- the reaction Ru(MeCp)2* → Ru(cyclo[C(CH2)CHCHCHCH])(MeCp)* + H* on Ru(0001) precovered with 7.5 CO per nm², 1.59 nm² cell: harmonic transition-state theory on RPBE//rev-vdW-DF2 (remark: any barrier to entering the layer is left out; may be too fast, as any rise to the separated fragments isn't counted) log10 of the reactive sticking probability at 300 °C, assuming no blocking by the layer -23.2
- As on Ga's site with added H near the interface of Al2O3 on As-terminated In0.5Ga0.5As(001), 2.3 Å into the In0.5Ga0.5As from interface 1, the upper As-terminated (001) face of In0.5Ga0.5As against Al2O3: r²SCAN (remark: one site in one model; not checked against measurements) detachment energy of hydrogen as a free atom, with the charge state staying at +1 2.53 eV, detachment energy of hydrogen as a free atom, with the charge state staying at 0 1.90 eV, detachment energy of hydrogen as a free atom, with the charge state staying at -1 2.57 eV, energy released on binding a free H atom when E_F lies at the top of the In0.5Ga0.5As valence band 2.53 eV, H binding energy relative to the gas-phase atom (positive when bound, E_F midway between the VBM and CBM of In0.5Ga0.5As) 2.45 eV, energy cost of removing the bound H as a free atom with E_F at the conduction band edge of In0.5Ga0.5As 2.36 eV
- aqueous [Ge(C3H2O4)2(OH)2]²⁻ ion, octahedral, singlet, ligand bound by 4 carboxyl O; ligand, in any protonation state: malonate: ωB97M-V/SMD//B3LYP-D4 with no outer waters partial charge on Ge from IAO population analysis 1.68 e, mean intrinsic atomic orbital charge per malonate ligand -1.31 e, mean IAO fragment charge per hydroxido ligand -0.53 e, highest IAO charge on any H atom 0.393 e
- BN (boron nitride) in F-43m, diffusion of interstitial Ag, path: the lowest for long-range travel, charge +1: r²SCAN (remark: not checked against measurements) diffusion barrier 1.72 eV, migration volume (positive if pressure raises the barrier) 2.3 Å^3, lowest slope of migration energy vs. tensile biaxial strain in the (001) plane among hop orientations -116 meV/%, highest slope of migration energy vs. tensile biaxial strain in the (001) plane among hop orientations -60 meV/%, (∂E_m/∂ε)_min over orientations, uniaxial stress along [110], tension positive -325 meV/%, (∂E_m/∂ε)_max over orientations, uniaxial stress along [110], tension positive 265 meV/%
- Nb3Al (triniobium aluminide) in Pm-3n, suspended 1.02 nm diameter [100]-oriented nanowire, 24-atom Al6Nb18 repeat unit: r²SCAN fraction of bulk bonds broken in the ideal cut (bond cutoff 3.49 Å) 29 %, fraction of undercoordinated atoms in the ideal bulk-cut structure 79 %
- bare W(110) surface, surface W atom (bonded to 10 W, and to O of the adsorbate; 0.1 Å above the adsorbate-free surface's top heavy atom; one of 4 alike) beside reacted BuPO3H2 (split into C4H10O2P (on W) and OH (on W)), adsorbate coverage of 0.67 per nm²: r2SCAN ΔSCF on r2SCAN+rVV10 geometries (remark: its lab check passed, but had no case like this; other products may be lower) E_B(W 4f7/2) (E_F = 0, calibrated to one experimental line) 31.37 eV, W 4f7/2 core-level shift with respect to the substrate line -0.02 eV, W 4f7/2 BE shift from the substrate line (initial-state part only) 0.16 eV, ΔBE_final(W 4f7/2) vs. substrate peak -0.18 eV
- Co (cobalt metal) in P6_3/mmc, surface step with line direction [-12-10] on the (10-10) plane, vicinal surface: (20-21), unreconstructed, step height: one layer, terrace width: 7.9 Å, terrace termination: short d_12, edge termination: lowest PBEsol energy, min. CN: 8 (Co): r2SCAN+rVV10 on rescaled PBEsol geometries (remark: this method missed its lab check) ledge formation energy per edge repeat unit 319 meV, ledge energy per unit length 129.4 meV/Å
- CHC on (110)-oriented tetragonal MoSi2 with a mixed Mo/Si terminating layer: optB88-vdW//rev-vdW-DF2 (remark: the same calculation in rev-vdW-DF2 missed its lab check) formation energy w.r.t. CH4(g) + H2(g) 2.74 eV
- HfZrO4 in Pc, Si on Hf's site next to Si on Hf's site, polar orthorhombic phase, Hf and Zr in alternate (001) planes, charge +1, spin 1/2, about C1 symmetry, nucleus: O with 1 Si at 1.75 Å and 2 Zr at 2.18 to 2.32 Å, 2.21 Å from the atom with the most spin: PBEsol on HSE06 geometries (remark: a lower, rearranged state exists) ¹⁷O isotropic hyperfine coupling constant -32.6 MHz, anisotropic ¹⁷O hyperfine coupling constant b (A∥ = a + 2b) -45.5 MHz, oxygen-17 quadrupole coupling constant (QCC) -2.62 MHz, net spin within the atom's Voronoi cell 0.283 electrons
- amorphous indium gallium zinc oxide with an atomic ratio of In:Ga:Zn = 2:3:1, O atom (bonded to 1 In and 2 Ga; 3.24 Å from the defect) at interstitial H (charge -1; as a hydroxyl; nearest metals Ga at 2.5 Å, In at 2.6 Å, In at 2.7 Å, In at 3.0 Å and In at 3.2 Å): r²SCAN (remark: not checked against measurements; a learned potential made the glass; it may ionize in a larger cell; metals trap two of the electrons, and in HSE06 such forms are almost never as stable as charge +1; without the cell's charged background, about 0.2 eV higher per unit of positive charge; with the core hole its sign may differ) initial-state O 1s core-level binding energy shift relative to the O average in the defect-free film 0.26 eV, initial-state ΔBE(O 1s) vs. the same atom without the defect 0.09 eV
- amorphous-phase SrTiO3, reaction Sr-O + H2 → Sr-H + H-O of one molecule with one Sr-O bond, at one 2.47 Å Sr–O bond chosen for a low-energy product, with the attacked Sr bonded to 8 O and the leaving O bonded to 1 Ti and 2 Sr at 102° and 117° to the bond: PBE0-D3(BJ) on r2SCAN+rVV10 geometries (remark: the same calculation in r2SCAN+rVV10 missed its lab check on reaction energies; a learned potential made the glass; other bonds change too; the search is unsure in glasses with a metal; reducing the cations instead may be far more favourable; the attacked bond doesn't fully break) energy change on reaction, starting from the free gas and the gas-free glass (negative when favoured) -0.14 eV
- clean Si(001)-2×1, with its top layer of As, neutral Pb atom on Si's site, 2.36 nm² cell: r2SCAN+rVV10 average lead–host bond length (lead in the second atomic layer) 2.68 Å, average Pb bond length to host neighbours, layer 3 (between dimer rows) 2.62 Å, average Pb–host bond length, fourth atomic layer, between dimer rows 2.61 Å, mean bond length of Pb to its host neighbors in the fourth layer below a dimer row 2.54 Å, mean Pb-host bond distance (Pb in the 6th atomic layer) 2.57 Å, ⟨d(Pb–host)⟩, layer 9 2.57 Å
- hexagonal gallium mononitride, defect pair of Cd replacing Ga and Zn replacing Ga, charge -1, spin 1/2, about C1 symmetry, nucleus: Ga with 4 N at 1.92 to 1.96 Å, 3.54 Å from the atom with the most spin: HSE06 (remark: the isotropic part lacks core polarization) Fermi contact term for ⁶⁹Ga -20.9 MHz, ⁶⁹Ga anisotropic hyperfine parameter b (A∥ = a + 2b) 0.42 MHz
- β-gallia, defect pair of N replacing O and Zn replacing Ga, most stable geometry for each charge state: HSE06 (remark: the pair may not be bound; the supercell may bias an open shell's anisotropy; not checked against measurements) change in formation energy per unit tensile biaxial strain in the (001) plane for charge state -1 with the Fermi level at the valence band maximum -133 meV/%, dE_f/dε (uniaxial stress ∥ [100], tensile ε > 0, q = -1, E_F = E_VBM) -28 meV/%
- c-indium sesquioxide, Pb replacing In, In(C2) site, q = +1, without phonon-carrier scattering, n_def = 1e20 cm⁻³: r2SCAN + T-matrix and Boltzmann transport (remark: this method missed its lab check on dopants that give free carriers) average phonon-defect scattering rate at 0.5 THz due to the mass difference only 0.010 ns⁻¹, average phonon-defect scattering rate at 1 THz due to the mass difference only 0.19 ns⁻¹, average phonon-defect scattering rate at 1.5 THz due to the mass difference only 1.2 ns⁻¹, average phonon-defect scattering rate at 2 THz due to the mass difference only 6.1 ns⁻¹, average phonon-defect scattering rate at 3 THz due to the mass difference only 34 ns⁻¹, average phonon-defect scattering rate at 4 THz due to the mass difference only 32 ns⁻¹
- amorphous-phase Zn2SiO4, reaction Zn-O + H2 → Zn-H + H-O of one molecule with one Zn-O bond, at one 2.01 Å Zn–O bond chosen for a low-energy product, with the attacked Zn bonded to 5 O and the leaving O bonded to 1 Si and 2 Zn at 95° and 140° to the bond: transition-state theory on r2SCAN+rVV10 (remark: not checked against measurements; a learned potential made the glass; other bonds change too; the search is unsure in glasses with a metal; reducing the cations instead may be far more favourable; no tunnelling or back reaction) log10(k/s⁻¹) at 400 °C, with the molecule already next to the bond 3.3, log10 per-bond rate (s⁻¹, equilibrated with 1 bar of gas, 400 °C) -1.6, log10(k/s⁻¹) at 900 °C, with the molecule already next to the bond 6.7, log10 per-bond rate (s⁻¹, equilibrated with 1 bar of gas, 900 °C) 1.9
- MgO (magnesium monoxide) in Fm-3m, O primary knock-on atom (PKA), [0.63 1 -0.58] recoil in a 184-atom cell at 0 K, 6-fold Mg coordination, launched 40° from the vector to a bonded neighbour, initial line of flight passing 0.9 Å from the Mg atom 3.5 Å ahead: r2SCAN molecular dynamics maximum PKA displacement at a recoil energy of 11.9 eV 1.54 Å, maximum PKA displacement at a recoil energy of 14.3 eV 1.73 Å, maximum PKA displacement at a recoil energy of 17.2 eV 1.92 Å, maximum PKA displacement at a recoil energy of 20.6 eV 2.11 Å, maximum PKA displacement at a recoil energy of 24.8 eV 2.31 Å, maximum PKA displacement at a recoil energy of 29.7 eV 2.46 Å
- (10-10) face of beta-Si3N4 carrying 4.5 NH2 and 4.5 NH groups per square nanometer, etch step (*N)3Si(OH) + H2O(g) → (*N)2Si(OH)2 + *NH (H2O breaking the Si-N back bond, with a neighbouring group of the surface as the proton's relay), cell area 1.32 nm²: RPBE//r2SCAN+rVV10 (remark: not checked against measurements) energy change on adsorption of the intact reactant (negative if bound) -0.21 eV, product energy relative to the separated reactants 0.24 eV, reaction energy from separated reactants to product at the most favorable site found 0.08 eV
- aqueous [Hg(C2O4)2(H2O)2]²⁻ ion, distorted square pyramidal, singlet, ligand bound by 3 carboxyl O; ligand, in any protonation state: oxalate: ωB97M-V/SMD//B3LYP-D4 with no outer waters Wiberg bond order, Hg–carboxyl O (minimum) 0.10, highest WBI among the bonds from Hg to the ligand's carboxyl O atoms 0.30, smallest Wiberg bond order among the Hg–OH2 bonds 0.04, max Wiberg BO for Hg–aqua bonds 0.05
- V_O + 2 F near the a-Al2O3/a-SiO2 interface, 1.7 Å into the a-SiO2 from interface 1: HISS (remark: one site in one model; includes a wider rearrangement of the stack; the same calculation in HSE06 missed its lab check) E_t − E_v (+1/0), a-Al2O3 1.41 eV
- clean (110) InP, reaction Te(C2H5)2(g) → TeC2H5* + C2H5* (dissociative adsorption; TeC2H5 goes to the In atom and C2H5 to the P atom) at two bonded surface atoms (bare In and bare P), cell area 1.47 nm²: HSE06-D3(BJ)//r2SCAN+rVV10 (remark: its k-points omit Γ, so the gap may be too wide) computed thin-slab band gap with surface states for the starting surface 2.37 eV, E_HOMO (slab, vs. vacuum, before reaction) -5.83 eV, E_LUMO − E_vac of the slab before reaction -3.46 eV, computed E_LUMO − E_HOMO of the thin slab in the TS configuration (surface states counted) 1.99 eV, computed final-state thin-slab band gap (products adsorbed, surface states included) 2.06 eV
- bimolecular gas-phase exchange BBr(CH2CH3)2 + Zn(C2H5)2 → B(CH2CH3)3 + Zn(C2H5)Br: ωB97X-D3(BJ) activation entropy at 298 K and 1 bar relative to the separated reactants on the singlet surface -204.3 J/(mol K), ΔZPE‡ (singlet, relative to separated reactants) 6.1 kJ mol⁻¹
- a single Al adatom on Cu(111) under 1.5% of biaxial compression: r2SCAN+rVV10 d_min(adatom–Cu) at the lowest-energy adsorption site 2.41 Å, z_ad − z_top(clean) at the lowest-energy site 1.90 Å, Bader partial charge at the energetically preferred site 0.89 e, unsigned Hirshfeld spin moment of the adatom in its ground-state adsorption site 0.00 Bohr magnetons, energy of the hcp hollow relative to the fcc hollow 0.028 eV
- Pca21 ZrO2 with S replacing 1.56% of the anions, variable-cell relaxation to zero stress, Zr32O63S supercell: PBEsol (remark: not checked against measurements) Hill-averaged bulk modulus 202 GPa, G_H 100 GPa